r2SCAN+rVV10 predicts that C₂₄H₂₂Br₆N₄O₂Pt (P1̄, no. 2) has an energy above hull of 202 meV/atom, a cohesive energy of 4.87 eV/atom, a density of 2.64 g/cm³ and a formation energy with spin-orbit coupling of -0.183 eV/atom.